amorphous Ga-Zn-O with Ga:Zn = 2:1, O atom (neighbours Ga at 1.91 Å (which has 4 O), Ga at 1.97 Å (4 O), Ga at 2.09 Å (5 O), Zn at 2.25 Å (4 O); 2.0 Å from the defect) at an O vacancy (charge +2; the missing O was bonded to 2 Ga and 1 Zn; nearest metals Zn at 1.9 Å, Ga at 1.9 Å, Ga at 3.0 Å, Zn at 3.3 Å and Ga at 3.5 Å) by r2SCAN ΔSCF (remark: not checked against measurements; a learned potential made the glass; without the cell's charged background, about 0.2 eV higher per unit of positive charge) -> O 1s core-level binding energy shift relative to the O average in the defect-free film 0.96 eV
freestanding anatase (I41/amd) TiO<sub>2</sub> (101) slab with 6 cation layers, p(2×1), clean surfaces, 2 substitutional La at Ti sites with 1 O vacancy per 39 Å² cell, dopants in the surface cation layer by r2SCAN+rVV10 (remark: this method missed its lab check) -> La segregation energy with respect to the middle of the slab (negative values favour segregation) -0.262 eV per La
reaction Ru(MeCp)2* → Ru(MeCp)* + (MeCp)* on Ru(0001) precovered with 7.5 NH per nm², supercell area of 1.59 nm² by harmonic transition-state theory on RPBE//rev-vdW-DF2 (remark: the layer has a lower arrangement that the search missed; DFT didn't follow the whole path; may be too fast, as any rise to the separated fragments isn't counted; the reactant is unbound in this method, so this means little) -> log10 of the forward rate constant in s⁻¹ at 200 °C -17.8, log10 of the forward rate constant in s⁻¹ at 300 °C -12.4, log10 of the forward rate constant in s⁻¹ at 400 °C -8.6
SiO<sub>2</sub> layer on Si<sub>0.75</sub>Ge<sub>0.25</sub>(001) strained to match silicon in-plane, Si dangling bond (backed by two Si and one Ge, a centre of the Pb family) near the interface, 0.9 Å into the Si0.75Ge0.25 from interface 1, total charge 0, reaction: Si-H + H2S → Si-SH + H2 by r2SCAN + harmonic transition-state theory (remark: one path at one site in one model; the products have a lower arrangement; only H's modes are counted; no tunnelling; not checked against measurements) -> reverse H/D kinetic isotope effect at 125 °C 2.8, reverse H/D kinetic isotope effect at 400 °C 2.2
corundum (aluminum oxide), substitutional vanadium on the Al site, neutral charge state, spin magnetic moment 2 μ<sub>B</sub> by PBEsol (remark: sensitive to a small gap between the defect's levels) -> minimum principal value of the onsite force-constant tensor Φ<sub>ii</sub> of the vanadium atom 23.0 eV/Å², middle eigenvalue of the on-site force-constant matrix of V 25.1 eV/Å², on-site force constant of V along the stiffest direction 25.1 eV/Å²
gas-phase dissociation Ti(MeCp)H3 → Ti(MeCp)H2 + H by ωB97M-V//ωB97X-D3(BJ) (remark: not checked against measurements) -> D_0 2.31 eV
gaseous Ta(NEt)Cl3, name: trichloro(ethylimido)tantalum by binary-encounter-Bethe (BEB) theory on G0W0 levels//ωB97X-D3(BJ) (remark: not checked against measurements) -> total electron-impact ionization cross section at 12 eV 0.452 Å², total electron-impact ionization cross section at 15 eV 3.03 Å², total electron-impact ionization cross section at 20 eV 8.48 Å², total electron-impact ionization cross section at 30 eV 15.8 Å², total electron-impact ionization cross section at 50 eV 21.4 Å², total electron-impact ionization cross section at 70 eV 22.4 Å²
ZnF<sub>2</sub>(110) with one added ZnF<sub>2</sub> unit, ligand transfer F* + AlCl(CH3)2 → Cl* + AlF(CH3)2, which hands Cl to the added Zn atom (originally bonded to 5 F), 1.65 nm² supercell by RPBE//r2SCAN+rVV10 (remark: not checked against measurements; the product has a lower form) -> overall reaction energy, separated reactants to separated products -0.80 eV, energy to desorb the gaseous product 0.84 eV
amorphous In<sub>2</sub>O<sub>3</sub>, O atom (bonded to 4 In; 2.66 Å from the defect) at an O vacancy holding one H (charge -1; as H on metal; the missing O was bonded to 3 In; nearest metals In at 1.7 Å, In at 1.9 Å, In at 2.2 Å, In at 3.3 Å and In at 3.7 Å) by LAK on r2SCAN geometries (remark: such values missed their lab check; a learned potential made the glass; the structure isn't a minimum in HSE06; it may ionize in a larger cell; metals trap two of the electrons, and in HSE06 such forms are almost never as stable as charge +1) -> ¹⁷O quadrupolar coupling constant C_Q 1.71 MHz
monoclinic zirconium dioxide, substitutional Ag on the Zr site, charge +2, spin 1/2, about C1 symmetry, nucleus: O with 1 Ag at 2.06 Å and 3 Zr at 2.19 to 2.38 Å, 2.72 Å from the atom with the most spin by r2SCAN on HSE06 geometries (remark: a lower, rearranged state exists) -> e²qQ/h for ¹⁷O -7.53 MHz, net spin within the atom's Voronoi cell 0.031 electrons
bare Cu(111), N atom (bonded to 2 C and Ti; N-C 1.45 Å, N-Ti 1.94 Å) of intact adsorbed Ti(NMe2)4, coverage 0.67 per nm² by r2SCAN ΔSCF on r2SCAN+rVV10 geometries (remark: not checked against measurements; the hole is probably overscreened in this small cell; a charge-transfer final state, so the main line may lie higher) -> N 1s binding energy shift with respect to N bound to 2 C and one Ti in gas-phase TDMAT (work function of the adsorbate-free surface added) 0.18 eV, final-state (screening) part of the N 1s shift (relative to N bonded to 2 C and Ti in gaseous Ti(NMe2)4, after adding the adsorbate-free surface's work function) -1.71 eV
otherwise H-covered Ge(001)-2×1, reaction PH2* + H* → PH* + H2(g) (elimination from an adsorbed fragment; the group's H leaves with the other site's H) at neighbouring atoms of two dimers in one row (Ge-PH2 and Ge-H), 2.56 nm² cell by rev-vdW-DF2//r2SCAN+rVV10 (remark: not checked against measurements; a spin crossing wasn't calculated) -> forward activation energy 1.89 eV
HF + Sn(OH)<sub>3</sub>(OSnF<sub>2</sub>(OH)) → SnF<sub>3</sub>(OH) + Sn(OH)<sub>4</sub> (in water), undissociated species, c = 1 mol/L, pure H2O as implicit solvent only by r2SCAN-D4/SMD//B3LYP-D4 (remark: checked against only a few measurements; the continuum hydrates HF too weakly) -> ΔG at 25 °C -25.1 kJ mol⁻¹
β-Si<sub>3</sub>N<sub>4</sub>(10-10) with 4.5 × 10¹⁴ NH<sub>2</sub>/cm² and 4.5 × 10¹⁴ NH/cm², etch step (*N)3Si(NH2) + HF(g) + HF(g) → (*N)3SiF + HF(g) + NH3(g) (HF replacing NH2, with a second HF as the proton's relay), cell area 1.32 nm² by HSE06-D3(BJ)//r2SCAN+rVV10 with a CCSD(T) cluster correction (remark: not checked against measurements) -> overall reaction energy (isolated reactants to isolated products) -1.05 eV, ΔE<sub>rxn</sub> from isolated reactants to adsorbed products (before desorption) -1.78 eV, E(both gaseous products desorbed) − E(both adsorbed) 0.74 eV
amorphous oxide with a metal composition of In:Ga:Zn = 5:1:6, O atom (neighbours Zn at 1.98 Å (which has 5 O), Zn at 2.02 Å (4 O), In at 2.20 Å (6 O), In at 2.33 Å (5 O)), defect-free, melt-quenched sample 5, broadened by 1 eV, energy scale aligned to the experimental peak of ZnO by r2SCAN with half a core hole (remark: not checked against measurements; a learned potential made the glass) -> O K-edge XAS peak cross-section (1st of 5 peaks) 1.31 Mb, peak absorption cross section at the oxygen K edge (2nd peak out of 5) 1.07 Mb, σ<sub>peak</sub> (O K-edge XAS, peak 3 of 5) 0.52 Mb, peak absorption cross section σ<sub>peak</sub> at the oxygen K edge (4th peak out of 5) 0.50 Mb, peak absorption cross section σ<sub>peak</sub> at the oxygen K edge (5th peak out of 5) 0.39 Mb
elementary step HCOOH* → HCOO* + H* on EtCp-covered Rh(211) (1.7 EtCp nm⁻²), supercell area of 1.78 nm² by optB88-vdW//rev-vdW-DF2 (remark: the same calculation in rev-vdW-DF2 missed its lab check on clean surfaces' barriers) -> E<sub>TS</sub> − E<sub>IS</sub>, with the adsorbed reactant as initial state 0.25 eV, reverse E<sub>a</sub> relative to isolated adsorbed products 1.16 eV